First-principles data

* cuprous oxide [Fm$\bar{3}$m]: DFT (PBE) density of states within about 0.2 eV of the Fermi level 0.920 states/eV per atom, mean Fermi velocity 1.213 10⁵ m/s
* GaAlNP [R3m]: rSCAN density of states within about 0.2 eV of the Fermi level 0.125 states/eV per atom
* 1T-titanium diselenide, +2% biaxial strain in the (0001) plane: DFT (LDA) (remark: doubtful: the average over energy may be far from the value at the Fermi level itself, and can even change the other way) density of states within about 0.2 eV of the Fermi level 0.343 states/eV per atom
* Ti2SiGe [Pmmm]: rSCAN density of states within about 0.2 eV of the Fermi level 0.528 states/eV per atom, mean Fermi velocity 3.885 10⁵ m/s
* Ta$_{3}$W$_{2}$C$_{5}$ [R$\bar{3}$m], at 4 GPa: WC (remark: doubtful) density of states within about 0.2 eV of the Fermi level 0.323 states/eV per atom
* hexagonal tungsten carbide, +1.2% shear strain between [1-100] and [11-20]: WC density of states within about 0.2 eV of the Fermi level 0.147 states/eV per atom, energy relative to the unstrained cell 1.061 meV/atom, shear stress 2.814 GPa
* Al$_{4}$Se$_{3}$Te$_{3}$ [P2/m], +1.5% biaxial strain in the (001) plane: PBE+D3(BJ) density of states within about 0.2 eV of the Fermi level 0.164 states/eV per atom, energy relative to the unstrained cell 3.665 meV/atom, mean in-plane stress, positive in tension 1.721 GPa
* NbMoN$_{2}$ [P$\bar{3}$m1], -2% uniaxial strain along [0001]: DFT (LDA) density of states within about 0.2 eV of the Fermi level 0.370 states/eV per atom, energy relative to the unstrained cell 9.926 meV/atom, uniaxial stress, positive in tension -15.59 GPa
* Ni$_{2}$GeSi [Pmc2$_{1}$], -1.5% uniaxial strain along [010], other dimensions held: DFT (LDA) density of states within about 0.2 eV of the Fermi level 0.262 states/eV per atom
* CoCu2Al6 [I4/mmm], at 3 GPa: PW91 density of states within about 0.2 eV of the Fermi level 0.417 states/eV per atom
* AgNiCu$_{2}$Al$_{4}$ [Pmmm]: DFT (PBE) density of states within about 0.2 eV of the Fermi level 0.226 states/eV per atom
* TaOS [Pmn21]: DFT (PBEsol) density of states within about 0.2 eV of the Fermi level 0.525 states/eV per atom
* PtPdSi [F-43m]: DFT (PBE) density of states within about 0.2 eV of the Fermi level 0.578 states/eV per atom, mean Fermi velocity 7.368 10⁵ m/s
* AgSb$_{2}$Au [Cmmm]: SCAN density of states within about 0.2 eV of the Fermi level 0.371 states/eV per atom, mean Fermi velocity 12.59 10⁵ m/s
* delta-titanium nitride: DFT (PBEsol) density of states within about 0.2 eV of the Fermi level 0.419 states/eV per atom, mean Fermi velocity 7.124 10⁵ m/s, shear modulus (Hill average) 197.1 GPa, Young's modulus (Hill average) 484.8 GPa, elastic constant C11 631.2 GPa, elastic constant C12 132.9 GPa [expt.: shear modulus = 192 GPa (cubic), Young's modulus = 350 GPa, C11 = 625 GPa (cubic), C12 = 165 GPa (cubic)]
* NbP [P63/mmc]: DFT (PBEsol) density of states within about 0.2 eV of the Fermi level 0.414 states/eV per atom, shear modulus (Hill average) 115.5 GPa, Young's modulus (Hill average) 290.2 GPa, elastic constant C11 261.5 GPa, elastic constant C12 134.3 GPa, elastic constant C13 161.2 GPa